When ordered Mg0.75Cd0.25O (Cmmm) is calculated with r2SCAN meta-GGA, the energy separation between the two highest valence bands is 0.08 eV.
We ran r²SCAN+rVV10 on K2BeGeSe4 (I-4) and found that its energy separation between the two highest valence bands is 0.63 eV.
When C3H5KO4 (P2_1/c) is calculated with r²SCAN+rVV10, the energy separation between the two highest valence bands is 0.00 eV.
When C26H20N2 (C2) is calculated with r²SCAN+rVV10, the energy separation between the two highest valence bands is 0.22 eV.
We ran r²SCAN+rVV10 on C25H27N3O4 (P1) and found that its energy separation between the two highest valence bands is 0.07 eV.
When CsRbMoO4 (P21/m) is calculated with r2SCAN meta-GGA, the energy separation between the two highest valence bands is 0.00 eV.
We ran r²SCAN+rVV10 on Cs2Au2TiTe4 (C222) and found that its energy separation between the two highest valence bands is 0.30 eV.
We ran r²SCAN+rVV10 on Tl3CeBr2Cl6 (P2/m) and found that its energy separation between the two highest valence bands is 0.30 eV.